Computed values

Q: What does RPBE give for MoSi2 (P6222) (C40 structure, in tension along [10-10], other stresses relaxed) (remark: the same calculation in r2SCAN missed its lab check; treated as a metal, though r2SCAN gives it a small gap)?
A: The ideal tensile strength (first maximum of the true stress) is 22.4 GPa.

Task: estimate the r2SCAN meta-GGA result for a periodically ordered alloy containing 1 Sn_Ru per 16 Ru lattice sites in elemental ruthenium (Ru) (P63/mmc, No. 194) (electrically neutral P-6m2 cell of Ru15Sn, tensile test along [0001], fully relaxed apart from the imposed strain) (remark: not checked against measurements; run without spin, though a magnetic state lies lower at the highest stress; earlier instabilities weren't tested; the pure host has one before its peak).
Answer: ideal tensile strength (first maximum of the true stress) 31.4 GPa, engineering strain corresponding to the ideal tensile strength 11.2 % and relative change in theoretical tensile strength σth vs. the pure host -31.0 %

Q: What does r2SCAN meta-GGA give for hexagonal indium mononitride (InN) (P63mc, No. 186) (wurtzite, uniaxial tension along [0001], all other stress components relaxed) (remark: this method missed its lab check)?
A: The ideal tensile strength (first maximum of the true stress) is 25.0 GPa and the ideal strength to Young's modulus ratio is 0.138.

Task: estimate the RPBE result for a periodically ordered alloy containing 1 B_Al per 4 Al lattice sites in aluminium nitride (AlN) (P63mc, No. 186) (wurtzite structure, neutral Al3BN4 cell of symmetry Cm, B fills whole (0001) planes, in tension along [0001], other stresses relaxed) (remark: not checked against measurements; the cell distorts with no load, and only one orientation of that was followed; B has broken a bond, so the cell is no longer wurtzite; earlier instabilities weren't tested).
Answer: ideal tensile strength (first maximum of the true stress) 46.7 GPa, engineering strain corresponding to the ideal tensile strength 16.3 % and relative change in theoretical tensile strength σth vs. the pure host 31.4 %

Task: estimate the DFT (PBEsol) result for cubic diindium trioxide (In2O3) (Ia-3, No. 206) (bixbyite, tensile strain along [110] with the remaining stresses zero) (remark: the same calculation in r2SCAN missed its lab check; earlier instabilities weren't tested).
Answer: ideal tensile strength (first maximum of the true stress) 15.7 GPa

Task: estimate the DFT (PBEsol) result for an ordered alloy with As on 1 of 16 Mo sites in Mo (Im-3m) (neutral Mo15As cell of symmetry Pm-3m, in tension along [100], other stresses relaxed) (remark: not checked against measurements; earlier instabilities weren't tested).
Answer: ideal tensile strength (first maximum of the true stress) 23.8 GPa, engineering strain corresponding to the ideal tensile strength 12.5 % and relative change in theoretical tensile strength σth vs. the pure host -20.8 %

Q: What does HSE06 on r²SCAN geometries give for cubic gallium(III) antimonide (GaSb) (F-43m, No. 216) (uniaxial tension along [111] superimposed on a constant hydrostatic tensile stress of 2 GPa, other stress components relaxed, stress and strain relative to the hydrostatic state) (remark: not checked against measurements)?
A: The ideal strength in tension, estimated at the strain where the r2SCAN stress peaks is 7.54 GPa.

Task: estimate the r2SCAN meta-GGA result for hexagonal cadmium monosulfide (CdS) (P63mc, No. 186) (wurtzite, uniaxial tension along [2-1-10], all other stress components relaxed) (remark: this method missed its lab check).
Answer: ideal tensile strength (first maximum of the true stress) 6.08 GPa and ideal strength to Young's modulus ratio 0.125

Q: What does RPBE give for cubic boron monophosphide (BP) (F-43m, No. 216) ([110] tensile deformation with full transverse and shear relaxation) (remark: the same calculation in r2SCAN missed its lab check; in r2SCAN an instability sets in before the peak)?
A: The ideal tensile strength (first maximum of the true stress) is 40.5 GPa.

Task: estimate the RPBE result for GeTe (R3m) (polar rhombohedral structure, in tension along [10-1-1], other stresses relaxed) (remark: the same calculation in r2SCAN missed its lab check; the functionals may not fail in the same way).
Answer: ideal tensile strength (first maximum of the true stress) 0.87 GPa

Task: estimate the r2SCAN meta-GGA result for tetragonal silicon(IV) oxide (SiO2) (P42/mnm, No. 136) (rutile-type, tension parallel to [001] (other stress components fully relaxed)) (remark: this method missed its lab check; in r2SCAN an instability sets in before the peak).
Answer: ideal tensile strength (first maximum of the true stress) 66.7 GPa and ideal strength to Young's modulus ratio 0.103

Task: estimate the r2SCAN meta-GGA result for hexagonal pentatitanium trisilicide (Ti5Si3) (P63/mcm, No. 193) (Mn5Si3 prototype, [0001] tensile loading, all other stresses zero) (remark: this method missed its lab check; run without spin, though a magnetic state lies lower at the highest stress; in r2SCAN an instability sets in before the peak).
Answer: ideal tensile strength (first maximum of the true stress) 25.8 GPa and ideal strength to Young's modulus ratio 0.095

Q: What does DFT (PBEsol) give for monoclinic Ni3Sn4 (C2/m, No. 12) (Ni3Sn4-type, b < c < a, β = 105°, tensile σ along [100], all other σij = 0) (remark: the same calculation in r2SCAN missed its lab check)?
A: The ideal tensile strength (first maximum of the true stress) is 12.1 GPa.

Q: What does DFT (PBEsol) give for Mo substituting for Cu at the Σ5 (310)[001] symmetric tilt grain boundary in fcc Cu (one Mo atom per 0.20 nm² of boundary, pulled along its normal at 0 K with the lateral lattice held, 40-site bicrystal 3.6 Å across at its narrowest with boundaries 12 Å apart) (remark: not checked against measurements; usually a few % past an instability)?
A: The ideal tensile strength σ_max (peak normal stress) is 23.4 GPa.

Task: estimate the HSE06 on r²SCAN geometries result for cubic zinc telluride (ZnTe) (F-43m, No. 216) ([110] tensile deformation with full transverse and shear relaxation) (remark: the same calculation in r2SCAN missed its lab check).
Answer: ideal strength in tension, estimated at the strain where the r2SCAN stress peaks 7.78 GPa

Task: estimate the RPBE result for the (112)[1-10] symmetric tilt grain boundary in C11b WSi2 (pulled perpendicular to the grain boundary at fixed cross-section and 0 K, 42-site bicrystal cell, 4.5 Å across at minimum, grains 14 Å thick, energy cutoff of 450 eV) (remark: not checked against measurements; usually a few % past an instability).
Answer: ideal tensile strength σ_max (peak normal stress) 23.1 GPa

Q: What does r2SCAN meta-GGA give for tetragonal niobium trialuminide (NbAl3) (I4/mmm, No. 139) (D022 structure, [101] tensile loading, all other stress components relaxed to zero) (remark: this method missed its lab check)?
A: The ideal tensile strength (first maximum of the true stress) is 23.0 GPa and the ideal strength to Young's modulus ratio is 0.084.

Q: What does DFT (PBEsol) give for tetragonal zirconium trialuminide (ZrAl3) (I4/mmm, No. 139) (D0₂₃ structure, uniaxial tension along [100], all other stresses relaxed) (remark: the same calculation in r2SCAN missed its lab check; in r2SCAN an instability sets in before the peak)?
A: The ideal tensile strength (first maximum of the true stress) is 20.7 GPa.

Task: estimate the DFT (PBEsol) result for hexagonal germanium (Ge) (P63/mmc, No. 194) (hexagonal-diamond structure, in tension along [0001], other stresses relaxed) (remark: the same calculation in r2SCAN missed its lab check).
Answer: ideal tensile strength (first maximum of the true stress) 14.0 GPa

Task: estimate the r2SCAN meta-GGA result for orthorhombic disilicon dinitride oxide (Si2N2O) (Cmc21, No. 36) (sinoite structure, axes c < b < a, uniaxial tension along [001], other stresses relaxed) (remark: this method missed its lab check).
Answer: ideal tensile strength (first maximum of the true stress) 48.8 GPa and ideal strength to Young's modulus ratio 0.147

Task: estimate the HSE06 on r²SCAN geometries result for cubic carborundum (SiC) (F-43m, No. 216) ([100] tensile test at a constant confining pressure of 4 GPa, other stresses relaxed, stress and strain measured from the hydrostatically compressed state) (remark: not checked against measurements).
Answer: ideal strength in tension, estimated at the strain where the r2SCAN stress peaks 112.8 GPa